Relaxed structures from a DFT study of these cases:
- a 2-atom Fe cluster on α-cristobalite SiO2(101) with 2.4 OSiMe3 and 2.4 OH per nm²
- a single Fe adatom on α-cristobalite SiO2(101) with 2.4 OSiMe3 and 2.4 OH per nm²
- a 3-atom Fe cluster on α-cristobalite SiO2(101) with 2.4 OSiMe3 and 2.4 OH per nm²
- a 4-atom Fe cluster on α-cristobalite SiO2(101) with 2.4 OSiMe3 and 2.4 OH per nm²
- a 5-atom Fe cluster on α-cristobalite SiO2(101) with 2.4 OSiMe3 and 2.4 OH per nm²
- a 6-atom Fe cluster on α-cristobalite SiO2(101) with 2.4 OSiMe3 and 2.4 OH per nm²

They can include metastable forms and reference structures, such as a clean host or a free molecule. Learned potentials proposed many of the starting structures, and made any amorphous part.

A slab (C12Fe4H48O64Si36, net moment 14 μB), relaxed in PBEsol with the first 40 atoms held:
164
Lattice="12.8567 0 0 -2.0524 12.6918 0 0 0 30.6" pbc="T T F"
H 7.08 2.814 2
H 3.353 5.987 2
H -0.375 9.16 2
H 8.755 12.333 2
H 1.73 0.184 2.474
H 10.859 3.357 2.474
H 7.132 6.53 2.474
H 3.405 9.703 2.474
O 5.86 1.102 3.332
O 2.133 4.275 3.332
O 11.262 7.448 3.332
O 7.535 10.621 3.332
Si 6.589 2.542 3.355
Si 2.862 5.715 3.355
Si -0.866 8.888 3.355
Si 8.264 12.061 3.355
Si 2.254 0.294 3.843
O 9.266 0.518 3.774
Si 11.383 3.467 3.843
O 5.539 3.691 3.774
Si 7.656 6.64 3.843
O 1.812 6.864 3.774
Si 3.929 9.813 3.843
O 10.942 10.037 3.774
O 0 2.816 3.898
O 9.129 5.989 3.898
O 5.402 9.162 3.898
O 1.675 12.335 3.898
Si 5.232 0.017 4.345
O 2.383 1.84 4.29
Si 1.505 3.19 4.345
O 11.512 5.013 4.29
Si 10.634 6.363 4.345
O 7.785 8.186 4.29
Si 6.907 9.536 4.345
O 4.058 11.358 4.29
O 7.806 2.577 4.414
O 4.078 5.75 4.414
O 0.351 8.923 4.414
O 9.48 12.096 4.414
Si 9.105 1.72 4.847
Si 1.651 8.068 4.85
O 10.416 2.671 4.883
Si 5.379 4.89 4.862
O 6.687 5.846 4.882
O 2.964 9.016 4.883
Si 10.78 11.234 4.865
O -0.768 12.192 4.881
O 5.294 0.631 5.849
O 10.674 6.991 5.844
O 1.519 3.795 5.864
O 6.944 10.149 5.857
O 8.866 1.119 6.328
O 1.417 7.491 6.343
O 5.182 4.298 6.36
O 10.586 10.643 6.364
Si 4.872 0.183 7.349
O 0.5 1.874 7.331
O 9.628 5.053 7.26
Si 10.263 6.543 7.347
O 5.912 8.211 7.286
O 2.152 11.398 7.26
Si 1.137 3.362 7.384
Si 6.538 9.704 7.365
O 11.103 0.555 7.635
O 3.646 6.936 7.65
Si 9.605 1.149 7.767
O 7.381 3.767 7.765
Si 5.865 4.329 7.835
Si 2.149 7.531 7.787
O -0.089 10.1 7.787
Si -1.603 10.67 7.848
O 3.758 1.208 7.927
O 0.033 4.367 8.032
O 9.149 7.552 7.95
O 5.417 10.705 7.982
Si 12.542 0.873 8.32
O 2.436 3.43 8.35
Si 8.884 4.054 8.307
O 11.558 6.605 8.318
Si 5.103 7.234 8.301
Si 1.405 10.429 8.332
O 6.143 0.227 8.352
O 9.709 2.658 8.361
O 5.91 5.836 8.447
O 2.226 9.028 8.416
O 7.811 9.767 8.363
O -1.541 12.179 8.451
O 8.758 0.229 8.784
O 5.016 3.386 8.839
O 1.312 6.592 8.799
O 10.39 9.733 8.846
Si 3.654 2.506 8.898
Si -0.061 5.737 8.9
Si 9.029 8.852 8.924
Si 5.344 12.045 8.905
O 12.395 1.474 9.828
O 8.935 4.624 9.827
O 4.992 7.852 9.803
O 1.426 11.059 9.834
H 11.945 2.331 9.911
H 4.666 8.765 9.885
H 1.123 11.977 9.941
H 8.434 5.429 10.043
O 3.391 1.984 10.4
O 8.774 8.374 10.433
O -0.279 5.428 10.479
O 5.173 11.65 10.46
H 0.169 8.571 10.595
H 7.713 2.114 10.826
H 11.309 8.263 10.956
H 6.011 1.7 11.153
H 9.973 0.192 11.38
C -0.527 8.177 11.354
C 7.037 1.621 11.543
H 0.966 3.638 11.521
H 2.41 6.722 11.505
H 4.053 4.772 11.65
H 7.097 5.943 11.621
H 6.438 9.871 11.602
Si -0.03 6.443 11.786
Si 5.498 12.55 11.852
H 0.722 1.943 11.995
Si 3.129 2.47 11.983
Si 8.196 8.139 11.981
H 5.733 8.294 12.017
H 8.81 5.677 12.071
C 1.319 2.845 12.198
H 5.29 3.64 12.246
C 7.93 6.315 12.242
H -0.442 8.838 12.232
C 6.561 8.983 12.238
C 7.324 12.534 12.237
C 4.232 3.932 12.338
C 1.743 6.445 12.338
H 7.104 2.19 12.491
H 7.696 11.545 12.542
H 2.069 5.474 12.733
H 3.067 0.111 12.763
H 10.71 5.733 12.945
H 3.471 11.596 12.929
H 9.639 9.888 13.006
H 9.558 0.542 13.076
H 4.65 0.859 13.115
C 3.566 1.04 13.086
H 1.875 7.199 13.132
H 1.126 3.155 13.24
C 11.792 5.692 13.179
H 10.396 8.287 13.17
C 9.437 8.821 13.193
C 4.52 11.752 13.221
H -0.728 4.635 13.272
H 7.62 6.136 13.292
H 6.481 9.297 13.291
H 4.078 4.301 13.366
H 4.944 10.771 13.483
H 3.235 1.251 14.117
H -0.849 6.269 14.104
H 4.54 12.384 14.124
H 9.026 8.729 14.213
Fe 9.268 2.974 14.819
Fe 10.749 4.622 15.013
Fe 7.216 3.607 15.295
Fe 8.693 5.199 15.653

A slab (C12Fe4H48O64Si36, net moment 12 μB), relaxed in rev-vdW-DF2 with the first 40 atoms held:
164
Lattice="12.8567 0 0 -2.0524 12.6918 0 0 0 30.6" pbc="T T F"
H 7.08 2.814 2
H 3.353 5.987 2
H -0.375 9.16 2
H 8.755 12.333 2
H 1.73 0.184 2.474
H 10.859 3.357 2.474
H 7.132 6.53 2.474
H 3.405 9.703 2.474
O 5.86 1.102 3.332
O 2.133 4.275 3.332
O 11.262 7.448 3.332
O 7.535 10.621 3.332
Si 6.589 2.542 3.355
Si 2.862 5.715 3.355
Si -0.866 8.888 3.355
Si 8.264 12.061 3.355
Si 2.254 0.294 3.843
O 9.266 0.518 3.774
Si 11.383 3.467 3.843
O 5.539 3.691 3.774
Si 7.656 6.64 3.843
O 1.812 6.864 3.774
Si 3.929 9.813 3.843
O 10.942 10.037 3.774
O 0 2.816 3.898
O 9.129 5.989 3.898
O 5.402 9.162 3.898
O 1.675 12.335 3.898
Si 5.232 0.017 4.345
O 2.383 1.84 4.29
Si 1.505 3.19 4.345
O 11.512 5.013 4.29
Si 10.634 6.363 4.345
O 7.785 8.186 4.29
Si 6.907 9.536 4.345
O 4.058 11.358 4.29
O 7.806 2.577 4.414
O 4.078 5.75 4.414
O 0.351 8.923 4.414
O 9.48 12.096 4.414
Si 9.105 1.718 4.852
O 10.418 2.672 4.893
Si 5.377 4.887 4.866
O 6.689 5.846 4.893
Si 1.649 8.066 4.854
O 2.966 9.015 4.892
Si 10.779 11.23 4.876
O -0.766 12.192 4.892
O 5.301 0.637 5.847
O 10.682 7.009 5.84
O 1.502 3.806 5.866
O 6.937 10.153 5.862
O 8.87 1.101 6.33
O 1.401 7.473 6.34
O 5.17 4.274 6.357
O 10.583 10.626 6.374
O 9.59 5.075 7.232
O 2.094 11.407 7.238
Si 4.817 0.195 7.331
O 0.461 1.891 7.34
Si 10.235 6.568 7.336
O 5.861 8.225 7.287
Si 1.097 3.387 7.389
Si 6.49 9.722 7.367
O 3.628 6.884 7.649
O 11.087 0.518 7.694
Si 9.596 1.146 7.779
O 3.689 1.242 7.846
O 7.375 3.718 7.761
Si 5.863 4.303 7.83
Si 2.138 7.511 7.783
O -0.111 10.051 7.839
O 9.103 7.586 7.904
Si -1.62 10.654 7.871
O -0.018 4.388 8.036
O 5.362 10.744 7.95
Si 12.542 0.868 8.345
O 9.729 2.668 8.347
Si 8.881 4.053 8.284
O 11.505 6.624 8.343
Si 5.087 7.206 8.295
Si 1.4 10.413 8.334
O 6.06 0.25 8.377
O 2.396 3.465 8.365
O 5.935 5.824 8.418
O 2.254 9.024 8.387
O 7.74 9.782 8.401
O -1.523 12.176 8.449
O 8.692 0.27 8.792
O 4.996 3.37 8.835
O 1.276 6.602 8.799
Si 3.613 2.506 8.867
Si -0.105 5.754 8.927
Si 8.971 8.854 8.925
O 10.327 9.754 8.871
Si 5.282 12.071 8.895
O 8.917 4.642 9.805
O 4.971 7.799 9.811
O 1.467 11.047 9.838
O 12.423 1.461 9.863
H 4.502 8.643 9.932
H 12.012 2.334 9.979
H 8.527 5.518 9.967
H 1.133 11.95 9.98
O 3.363 1.93 10.356
O 8.701 8.298 10.412
H 0.09 8.62 10.435
O -0.302 5.467 10.509
O 5.125 11.696 10.463
H 6.696 1.915 10.739
H 11.269 8.3 10.919
H 10.168 0.142 11.147
H 8.331 2.253 11.344
H 4.005 4.844 11.284
H 2.433 6.803 11.312
C -0.545 8.258 11.257
H 0.982 3.633 11.491
H 6.219 9.599 11.514
C 7.395 1.691 11.559
H 7.151 5.803 11.642
H 5.342 3.801 11.821
Si -0.007 6.548 11.782
Si 5.722 12.535 11.799
Si 3.2 2.555 11.91
H 7.836 11.226 11.857
C 7.57 12.29 11.932
C 4.293 4.073 12.016
Si 8.151 8.059 11.977
H 8.876 5.632 12.132
H -0.425 8.97 12.089
H 0.809 1.991 12.152
C 1.397 2.92 12.217
C 1.814 6.62 12.203
H 5.683 8.069 12.229
C 7.954 6.217 12.275
C 6.472 8.833 12.258
H 6.852 2.058 12.483
H 2.169 5.702 12.689
H 3.276 0.258 12.846
H 1.983 7.455 12.903
H 9.589 9.857 12.933
H 7.925 12.661 12.907
H 4.255 4.528 13.018
H 10.827 5.782 13.047
H 4.839 1.081 13.083
C 3.751 1.221 13.092
H 3.731 11.802 13.087
H 1.262 3.338 13.228
H 10.342 8.266 13.178
C 9.386 8.801 13.17
Fe 8.206 3.127 13.297
C 11.901 5.894 13.252
H 7.633 6.078 13.323
H 6.462 9.3 13.254
C 4.807 11.897 13.293
H -0.568 4.902 13.537
H 5.174 10.911 13.603
Fe 10.337 2.845 13.846
H 3.462 1.481 14.123
H -0.844 6.554 14.126
H 4.938 12.593 14.138
H 8.967 8.759 14.188
Fe 6.863 3.389 15.052
Fe 8.982 3.111 15.549

A slab (C12Fe4H48O64Si36, net moment 10 μB), relaxed in PBEsol with the first 40 atoms held:
164
Lattice="12.8567 0 0 -2.0524 12.6918 0 0 0 30.6" pbc="T T F"
H 7.08 2.814 2
H 3.353 5.987 2
H -0.375 9.16 2
H 8.755 12.333 2
H 1.73 0.184 2.474
H 10.859 3.357 2.474
H 7.132 6.53 2.474
H 3.405 9.703 2.474
O 5.86 1.102 3.332
O 2.133 4.275 3.332
O 11.262 7.448 3.332
O 7.535 10.621 3.332
Si 6.589 2.542 3.355
Si 2.862 5.715 3.355
Si -0.866 8.888 3.355
Si 8.264 12.061 3.355
Si 2.254 0.294 3.843
O 9.266 0.518 3.774
Si 11.383 3.467 3.843
O 5.539 3.691 3.774
Si 7.656 6.64 3.843
O 1.812 6.864 3.774
Si 3.929 9.813 3.843
O 10.942 10.037 3.774
O 0 2.816 3.898
O 9.129 5.989 3.898
O 5.402 9.162 3.898
O 1.675 12.335 3.898
Si 5.232 0.017 4.345
O 2.383 1.84 4.29
Si 1.505 3.19 4.345
O 11.512 5.013 4.29
Si 10.634 6.363 4.345
O 7.785 8.186 4.29
Si 6.907 9.536 4.345
O 4.058 11.358 4.29
O 7.806 2.577 4.414
O 4.078 5.75 4.414
O 0.351 8.923 4.414
O 9.48 12.096 4.414
Si 9.105 1.714 4.842
Si 1.651 8.071 4.841
O 10.413 2.668 4.878
Si 5.383 4.89 4.868
O 6.682 5.855 4.881
O 2.964 9.017 4.885
Si 10.78 11.236 4.855
O -0.769 12.194 4.882
O 5.302 0.674 5.831
O 1.499 3.789 5.874
O 10.699 6.973 5.855
O 6.918 10.16 5.855
O 8.892 0.984 6.267
O 1.41 7.497 6.334
O 10.59 10.613 6.34
O 5.213 4.32 6.382
O 2.053 11.506 7.191
Si 4.804 0.274 7.317
O 0.256 2.052 7.406
Si 1.033 3.464 7.4
O 9.425 5.286 7.407
Si 10.204 6.689 7.378
O 5.879 8.314 7.382
Si 6.506 9.813 7.384
Si 9.602 1.172 7.707
O 3.618 6.964 7.676
O 11.064 0.452 7.777
O 3.696 1.332 7.842
Si 2.142 7.617 7.768
O 9.205 7.882 7.832
O -0.093 10.07 7.793
Si -1.566 10.755 7.798
Si 5.834 4.359 7.887
O 9.762 2.754 7.988
O 7.337 3.793 7.975
O 0.026 4.595 7.995
O 5.382 10.836 7.97
O -1.369 12.306 8.218
Si 5.057 7.302 8.342
O 2.306 9.139 8.311
Si 1.401 10.487 8.271
O 6.028 0.298 8.377
Si 12.522 0.878 8.36
O 2.294 3.462 8.422
O 11.466 6.745 8.42
O 7.765 9.958 8.39
O 5.859 5.896 8.481
Si 8.789 4.332 8.6
O 8.655 0.415 8.788
O 1.245 6.805 8.836
Si 3.556 2.561 8.893
O 4.882 3.489 8.871
Si -0.106 5.91 8.922
Si 9.038 9.085 8.898
O 10.368 10.018 8.906
Si 5.284 12.177 8.889
H 7.306 5.838 9.63
Fe 10.183 3.128 9.799
O 8.206 5.474 9.791
O 1.459 11.105 9.779
O 12.544 1.219 9.948
O 4.917 7.887 9.86
H 4.625 8.812 9.937
H 0.978 11.936 9.935
H 11.89 1.858 10.387
O 3.342 1.973 10.383
O 8.789 8.558 10.394
O 5.139 11.808 10.468
H 7.31 2.283 10.608
O -0.161 5.639 10.565
H 0.533 8.902 10.61
H 0.736 3.135 10.926
H 5.625 1.81 10.996
H 2.794 6.718 10.972
H -1.155 8.458 10.962
H 9.663 0.809 11.344
Fe 11.479 4.15 11.346
Fe 9.249 4.499 11.254
H -0.825 12.563 11.344
C 6.658 1.819 11.372
C -0.126 8.433 11.355
Si 7.311 0.136 11.791
Si 0.426 6.715 11.78
H 6.453 10.029 11.795
Si 2.6 1.866 11.87
C 1.194 3.091 11.93
C 2.281 6.647 11.942
H 6.002 8.316 11.934
Fe 10.03 2.523 12.026
Si 8.463 8.583 12.012
C 1.983 0.126 12.105
H 0.741 12.071 12.086
H 1.56 4.09 12.203
H 9.654 6.407 12.195
C 9.123 0.409 12.265
H 6.701 2.469 12.263
H -0.087 9.066 12.257
C 6.696 9.085 12.308
H 7.86 6.207 12.363
H 9.549 10.784 12.403
H 2.646 5.749 12.464
H 2.593 7.52 12.541
C 8.725 6.838 12.642
H 7.62 12.2 12.583
H 0.42 2.769 12.653
H 10.66 9.463 12.811
C 9.609 9.785 12.865
H 3.289 11.816 12.885
H 4.299 3.276 13.026
H 1.491 0.048 13.089
H 9.137 1.112 13.144
C 3.82 2.302 13.213
C 4.341 11.979 13.171
H 4.613 1.548 13.323
C -0.356 6.131 13.373
H 11.417 6.316 13.417
H 6.52 9.219 13.388
H 4.785 10.996 13.393
H -0.195 5.056 13.57
H 8.833 6.788 13.737
H 9.335 9.882 13.928
H 4.358 12.581 14.094
H 3.281 2.369 14.174
H 0.116 6.685 14.205

A slab (C12Fe4H48O64Si36, net moment 12 μB), relaxed in rev-vdW-DF2 with the first 40 atoms held:
164
Lattice="12.8567 0 0 -2.0524 12.6918 0 0 0 30.6" pbc="T T F"
H 7.08 2.814 2
H 3.353 5.987 2
H -0.375 9.16 2
H 8.755 12.333 2
H 1.73 0.184 2.474
H 10.859 3.357 2.474
H 7.132 6.53 2.474
H 3.405 9.703 2.474
O 5.86 1.102 3.332
O 2.133 4.275 3.332
O 11.262 7.448 3.332
O 7.535 10.621 3.332
Si 6.589 2.542 3.355
Si 2.862 5.715 3.355
Si -0.866 8.888 3.355
Si 8.264 12.061 3.355
Si 2.254 0.294 3.843
O 9.266 0.518 3.774
Si 11.383 3.467 3.843
O 5.539 3.691 3.774
Si 7.656 6.64 3.843
O 1.812 6.864 3.774
Si 3.929 9.813 3.843
O 10.942 10.037 3.774
O 0 2.816 3.898
O 9.129 5.989 3.898
O 5.402 9.162 3.898
O 1.675 12.335 3.898
Si 5.232 0.017 4.345
O 2.383 1.84 4.29
Si 1.505 3.19 4.345
O 11.512 5.013 4.29
Si 10.634 6.363 4.345
O 7.785 8.186 4.29
Si 6.907 9.536 4.345
O 4.058 11.358 4.29
O 7.806 2.577 4.414
O 4.078 5.75 4.414
O 0.351 8.923 4.414
O 9.48 12.096 4.414
Si 9.094 1.713 4.849
Si 1.648 8.07 4.846
O 10.419 2.655 4.891
Si 5.385 4.881 4.879
O 6.683 5.855 4.891
O 2.967 9.014 4.893
Si 10.778 11.233 4.868
O -0.769 12.198 4.894
O 5.348 0.695 5.814
O 6.962 10.179 5.844
O 1.484 3.796 5.886
O 10.676 6.936 5.872
O 8.768 1.027 6.279
O 1.376 7.508 6.34
O 5.245 4.26 6.381
O 10.592 10.633 6.37
O 2.067 11.484 7.11
Si 4.824 0.251 7.273
O 5.951 8.236 7.281
Si 6.52 9.761 7.348
O 0.238 2.051 7.397
Si 1.031 3.471 7.421
Si 10.235 6.614 7.415
O 9.624 5.13 7.526
O 10.984 0.431 7.581
O 3.641 6.995 7.567
Si 9.498 1.128 7.715
Si 2.164 7.628 7.748
O 3.685 1.299 7.755
Si 5.882 4.293 7.891
O 9.17 7.768 7.855
O -0.099 10.138 7.857
Si -1.607 10.733 7.856
O 5.337 10.746 7.886
O 7.394 3.75 8.01
O 0.041 4.585 8.085
Si 12.387 0.876 8.245
O 9.713 2.651 8.193
Si 5.084 7.273 8.26
O 2.293 9.15 8.317
Si 1.429 10.526 8.261
O 6.021 0.249 8.364
O 2.307 3.416 8.43
O 5.831 5.845 8.447
O 11.539 6.808 8.403
O 7.751 9.895 8.395
O -1.522 12.295 8.362
Si 8.879 4.198 8.713
O 8.644 0.261 8.795
O 1.335 6.774 8.837
Si 3.577 2.494 8.851
O 4.915 3.406 8.867
Si 9 8.981 8.917
O 10.342 9.916 8.92
Si 5.241 12.049 8.865
Si -0.062 5.955 8.955
H 7.311 5.897 9.486
O 8.205 5.557 9.703
O 1.55 11.227 9.734
O 12.052 1.455 9.778
O 4.94 7.901 9.761
H 4.655 8.828 9.847
H 1.352 12.178 9.817
Fe 10.397 2.864 10.187
O 3.36 1.77 10.294
O 8.73 8.466 10.413
O 5.036 11.559 10.394
H 12.288 0.912 10.549
H 0.553 9.038 10.456
O -0.134 5.823 10.621
H 0.594 3.098 10.849
H 5.739 1.683 10.919
H 7.504 1.951 10.865
H -1.116 8.645 10.92
H 2.854 6.738 10.963
Fe 9.151 4.552 11.129
H -0.845 12.51 11.065
C -0.072 8.644 11.266
H 1.873 4.185 11.44
Fe 11.395 4.493 11.379
C 6.678 1.525 11.464
C 1.333 3.251 11.652
H 6.184 9.665 11.677
Si 2.539 1.842 11.755
Si 0.487 6.949 11.788
Si 4.98 12.424 11.84
C 2.347 6.825 11.933
H 7.442 12.565 11.94
C 1.68 0.188 11.99
H 5.941 7.944 12.028
Si 8.36 8.489 12.03
H 0.016 9.348 12.109
H 9.653 6.358 12.295
C 6.54 8.827 12.29
H 9.344 10.756 12.323
H 2.692 11.577 12.304
H 0.334 12.098 12.308
H 6.641 2.108 12.398
H 2.716 7.749 12.41
H 7.878 6.105 12.53
Fe 10.138 2.975 12.552
H 0.783 3.365 12.601
H 2.655 5.983 12.57
C 8.723 6.788 12.735
C 6.652 12.348 12.679
H 0.906 0.27 12.771
H 10.5 9.498 12.815
C 9.44 9.789 12.841
C 3.652 11.563 12.843
H 4.274 3.103 13.01
H 3.929 10.509 12.999
C 3.718 2.167 13.165
H 6.874 11.385 13.155
H 4.444 1.357 13.309
H 6.351 9.069 13.349
C -0.271 6.491 13.437
H 8.767 0.442 13.451
H 11.511 6.71 13.498
H -0.126 5.434 13.709
H 8.863 6.805 13.827
H 3.514 12.024 13.833
H 9.156 9.943 13.893
H 3.136 2.269 14.096
H 0.237 7.099 14.207

A slab (C12Fe5H48O64Si36, net moment 16 μB), relaxed in r2SCAN+rVV10 with the first 40 atoms held:
165
Lattice="12.8567 0 0 -2.0524 12.6918 0 0 0 30.6" pbc="T T F"
H 7.08 2.814 2
H 3.353 5.987 2
H -0.375 9.16 2
H 8.755 12.333 2
H 1.73 0.184 2.474
H 10.859 3.357 2.474
H 7.132 6.53 2.474
H 3.405 9.703 2.474
O 5.86 1.102 3.332
O 2.133 4.275 3.332
O 11.262 7.448 3.332
O 7.535 10.621 3.332
Si 6.589 2.542 3.355
Si 2.862 5.715 3.355
Si -0.866 8.888 3.355
Si 8.264 12.061 3.355
Si 2.254 0.294 3.843
O 9.266 0.518 3.774
Si 11.383 3.467 3.843
O 5.539 3.691 3.774
Si 7.656 6.64 3.843
O 1.812 6.864 3.774
Si 3.929 9.813 3.843
O 10.942 10.037 3.774
O 0 2.816 3.898
O 9.129 5.989 3.898
O 5.402 9.162 3.898
O 1.675 12.335 3.898
Si 5.232 0.017 4.345
O 2.383 1.84 4.29
Si 1.505 3.19 4.345
O 11.512 5.013 4.29
Si 10.634 6.363 4.345
O 7.785 8.186 4.29
Si 6.907 9.536 4.345
O 4.058 11.358 4.29
O 7.806 2.577 4.414
O 4.078 5.75 4.414
O 0.351 8.923 4.414
O 9.48 12.096 4.414
Si 9.105 1.725 4.831
Si 1.649 8.064 4.844
O 10.413 2.672 4.868
Si 5.376 4.891 4.852
O 6.682 5.844 4.867
O 2.952 9.022 4.87
Si 10.776 11.236 4.853
O -0.77 12.185 4.869
O 5.285 0.635 5.837
O 1.574 3.809 5.84
O 10.676 7.003 5.828
O 6.906 10.139 5.856
O 8.875 1.135 6.306
O 5.175 4.299 6.34
O 1.441 7.457 6.325
O 10.553 10.658 6.346
O 0.455 1.908 7.238
O 9.475 5.135 7.198
Si 4.805 0.254 7.327
Si 1.092 3.391 7.322
Si 10.173 6.591 7.306
O 5.763 8.293 7.319
O 2.052 11.482 7.272
Si 6.443 9.758 7.365
O 11.069 0.604 7.681
Si 9.584 1.224 7.748
O 3.703 1.318 7.829
O 7.312 3.753 7.821
O -0.04 4.429 7.825
Si 5.819 4.374 7.823
O 3.573 6.915 7.829
Si 2.08 7.511 7.807
O 9.095 7.662 7.838
O -0.171 10.122 7.799
Si -1.679 10.712 7.837
O 5.373 10.832 7.934
Si 12.536 0.933 8.277
O 9.696 2.748 8.286
Si 8.824 4.109 8.271
O 11.425 6.588 8.324
O 2.15 9.048 8.33
Si 1.336 10.429 8.256
O 6.04 0.289 8.359
O 2.31 3.454 8.382
O 5.921 5.895 8.361
Si 5.059 7.274 8.371
O 7.705 9.805 8.373
O -1.57 12.227 8.402
O 8.677 0.358 8.743
O 4.903 3.491 8.816
Si -0.172 5.704 8.812
O 1.157 6.627 8.784
O 10.286 9.815 8.832
Si 3.58 2.564 8.858
Si 8.947 8.901 8.873
Si 5.287 12.152 8.864
O 12.482 1.581 9.76
O 8.917 4.717 9.773
O 1.395 11.006 9.81
H 12.151 2.479 9.87
O 5.104 7.884 9.854
H 8.322 5.432 10.022
H 1.061 11.892 10.008
O 3.372 1.966 10.336
O -0.382 5.17 10.317
H 4.357 8.248 10.391
O 8.718 8.337 10.352
O 5.169 11.859 10.444
H 7.594 2.369 10.492
H -0.195 8.175 10.606
H 10.935 7.897 10.879
H 5.995 1.85 11.019
H 6.594 6.237 11.019
H 9.958 1.204 11.212
H 3.645 4.9 11.209
H 8.033 12.146 11.22
C 7.046 1.893 11.309
C -0.933 7.79 11.319
H 6.088 9.635 11.286
Fe 2.258 9.867 11.371
H 0.84 3.328 11.553
Si 7.742 0.2 11.655
C 9.608 0.301 11.717
Si -0.489 6.04 11.738
H 1.886 6.414 11.673
H 5.099 4.079 11.759
Si 7.996 8.128 11.832
Si 3.171 2.552 11.891
C 7.196 6.448 11.906
C 4.033 4.205 11.96
H 0.898 1.651 12.087
H 7.916 5.643 12.071
C 6.763 9.478 12.129
H 7.137 2.547 12.181
C 1.347 2.637 12.228
H -0.868 8.43 12.201
H 10.204 5.035 12.319
H 7.275 10.411 12.365
C 1.214 6.133 12.509
H 9.974 0.334 12.747
Fe 2.767 7.97 12.657
H 3.67 0.312 12.841
C 11.181 5.093 12.804
H 6.499 6.436 12.751
Fe 4.062 9.87 12.843
H 11.548 4.07 12.93
H 3.935 4.686 12.937
H 1.587 5.219 12.962
H 6.191 9.163 13.02
C 3.936 1.348 13.079
H 5.022 1.42 13.099
H 9.804 9.224 13.13
H 3.917 11.931 13.121
H 9.964 7.469 13.231
C 9.248 8.287 13.199
C 4.992 12.186 13.237
H 1.153 2.949 13.258
H 1.162 6.918 13.297
H 5.56 11.32 13.609
Fe 1.834 9.872 13.719
H 11.056 5.528 13.797
H 7.071 0.213 14.06
H 3.574 1.546 14.091
H 8.707 8.292 14.15
Fe 3.552 8.638 14.747
